* MgPd3B (space group Pm-3m): r²SCAN V/N 14.4 Å^3/atom
* NiIn5V6O24 (space group P-1), element: O: r2SCAN+U energy to create one oxygen vacancy on a crystal facet -0.38 eV
* chalcopyrite CuAlSe2 (space group I-42d): r2SCAN+rVV10 surface energy weighted by Wulff facet area fractions 0.64 J m⁻², relative area of the most exposed facet family in the Wulff construction 39 %, flatness of the equilibrium crystal shape 1, elongation of the Wulff polyhedron 1.23, sphericity of the Wulff shape 0.92, formation energy E_f of 5 nm NPs -0.627 eV per atom
* Ga3CrO6 (space group No. 115): r2SCAN+U maximum local magnetic moment 2.42 μ_B, saturation magnetisation μ_0M_s 0.00 T, energetic preference for ferromagnetism over the lowest-lying alternative ordering -9 meV per magnetic atom
* ZnBeS2 (space group No. 31): r²SCAN separation ΔE between the top valence band and the next lower band at the hole band edge 0.61 eV, smallest energy separation to the next band among states near the valence band maximum 0.13 eV, splitting between the spin-up and spin-down valence band maxima 0.00 eV
* Hg11MoTe4S8 (space group P1): r2SCAN+rVV10 net magnetization 0.00 Bohr magnetons per atom
* W3Ni2N (space group P4132), (100) surface, no spin: r²SCAN γ_surf 2.95 J m⁻²
* L12 Cu3Au (space group Pm-3m), (111) surface: r²SCAN γ_surf 1.33 J m⁻²
* beta-indium monoselenide (space group No. 194), H interstitial defect (H(i)): r2SCAN+rVV10, against HSE06's band edges donor ionization energy 0.49 eV, acceptor ionization energy ΔE_A from the valence band edge 0.71 eV, depth of the defect's deepest level from the nearer band edge 0.49 eV, formation energy of H_i⁺ at the VBM 1.17 eV
* Ba3MgO4 (space group No. 167): r²SCAN bulk modulus 75 GPa
* Ni6Pt (space group No. 12): r²SCAN crystallographic density D_x 11.42 g/cm3, decomposition energy ΔE_d (compound minus competing phases) 31 meV/atom, E_coh 4.82 eV per atom, N(E_F) 1.23 per eV per atom
* CaNiZn2 (space group No. 63), (010) facet: RPBE RPBE molecular adsorption energy of N2 -0.18 eV